MoZrSr2O6 (P21/c) | DFT (r2SCAN) | mass density: 5.71 g/cm³ | signed distance to the hull of all other phases (positive above): 28 meV/atom | cohesive energy: 6.28 eV per atom
Pb2Nb3N (I4/mmm) | DFT (r2SCAN) | mass density: 9.46 g/cm³ | cohesive energy: 5.28 eV per atom | N(E_F): 0.494 per eV per atom
Ni3CsB3 (Cmcm) | DFT (r2SCAN) | mass density: 4.10 g/cm³ | signed distance to the hull of all other phases (positive above): 65 meV/atom | cohesive energy: 4.89 eV per atom | N(E_F): 0.19 per eV per atom
Hf16Ni31InAl16 (I-43m) | DFT (r2SCAN) | mass density: 9.70 g/cm³ | cohesive energy: 5.38 eV per atom | N(E_F): 0.687 per eV per atom
PtSiS (Pbca) | r2SCAN+rVV10 | mass density: 8.58 g/cm³ | signed distance to the hull of all other phases (positive above): 9 meV/atom | cohesive energy: 5.50 eV per atom
Mn3SbON3 (R3m) | SCAN | mass density: 5.40 g/cm³ | N(E_F): 0.05 per eV per atom
Th7Sb6F10 (P-6) | DFT (r2SCAN) | mass density: 8.46 g/cm³ | signed distance to the hull of all other phases (positive above): 87 meV/atom | cohesive energy: 5.69 eV per atom
TaHf3Si6As2 (P-1) | OFR2 | mass density: 8.73 g/cm³ | N(E_F): 0.20 per eV per atom
Cu3Ta4O12 (Im-3) | DFT (r2SCAN) | mass density: 8.51 g/cm³ | signed distance to the hull of all other phases (positive above): 24 meV/atom | cohesive energy: 6.50 eV per atom | N(E_F): 0.39 per eV per atom
AlRu15CrGe15 (R3) | DFT (r2SCAN) | mass density: 9.76 g/cm³ | signed distance to the hull of all other phases (positive above): 42 meV/atom | cohesive energy: 5.26 eV per atom
W3Hf2C5 (P63/mmc) | DFT (r2SCAN) | mass density: 14.47 g/cm³ | signed distance to the hull of all other phases (positive above): 80 meV/atom | cohesive energy: 7.93 eV per atom | N(E_F): 0.10 per eV per atom
V2C (P-3m1) | DFT (PBEsol) | mass density: 5.96 g/cm³ | signed distance to the hull of all other phases (positive above): 18 meV/atom | N(E_F): 0.43 per eV per atom; vs experiment: density = 5.75 g/cm³ (Mo2C type, x-ray)
MnCo4Al5 (P4/mmm) | DFT (r2SCAN) | mass density: 6.02 g/cm³ | signed distance to the hull of all other phases (positive above): 10 meV/atom | cohesive energy: 4.49 eV per atom | N(E_F): 0.30 per eV per atom
Al8Ag55Ta (P4/mmm) | DFT (r2SCAN) | mass density: 9.64 g/cm³ | signed distance to the hull of all other phases (positive above): 44 meV/atom | cohesive energy: 3.04 eV per atom | N(E_F): 0.28 per eV per atom
ZrLuN2 (Pmma) | DFT (r2SCAN) | mass density: 9.72 g/cm³ | signed distance to the hull of all other phases (positive above): 14 meV/atom | cohesive energy: 6.91 eV per atom | N(E_F): 0.21 per eV per atom
Hf3GeB4 (P-6m2) | DFT (PBEsol) | mass density: 11.36 g/cm³ | signed distance to the hull of all other phases (positive above): 36 meV/atom | N(E_F): 0.19 per eV per atom
MgBaTe2 (Fdd2) | r2SCAN+rVV10 | mass density: 4.63 g/cm³ | cohesive energy: 3.76 eV per atom
HgPd5 (Cm) | DFT (r2SCAN) | mass density: 12.87 g/cm³ | signed distance to the hull of all other phases (positive above): 39 meV/atom | cohesive energy: 3.57 eV per atom | N(E_F): 1.03 per eV per atom
CrIn36Mg3N40 (Pm) | DFT (r2SCAN) | mass density: 6.51 g/cm³ | signed distance to the hull of all other phases (positive above): 34 meV/atom | cohesive energy: 3.73 eV per atom
Nb3LuO6 (Cm) | DFT (r2SCAN) | mass density: 7.10 g/cm³ | cohesive energy: 6.82 eV per atom
SnPbK2Br2Cl4 (P21/c) | r2SCAN+rVV10 | mass density: 3.73 g/cm³ | signed distance to the hull of all other phases (positive above): 31 meV/atom | cohesive energy: 3.26 eV per atom
Ti3Te2O12 (P312) | DFT (r2SCAN) | mass density: 5.05 g/cm³ | signed distance to the hull of all other phases (positive above): 75 meV/atom | cohesive energy: 5.22 eV per atom
Co2Mo2W3Sc4Li2Na (P4/mmm) | DFT (PBEsol) | mass density: 6.99 g/cm³ | signed distance to the hull of all other phases (positive above): 56 meV/atom | N(E_F): 0.60 per eV per atom
ordered ZnSe0.875S0.125 (F-43m) | DFT (r2SCAN) | mass density: 5.15 g/cm³ | signed distance to the hull of all other phases (positive above): 5 meV/atom | cohesive energy: 2.89 eV per atom